DFT results

We ran r2SCAN with the gap of HSE06, with independent particles on zinc-blende lanthanum nitride and found that its film extinction coefficient at 532 nm is 0.00 and its film refractive index at 532 nm is 2.91.